DFT results

Q: What does HSE06 hybrid DFT give for TlAt (#225)?
A: The volume is 47 Å³/atom.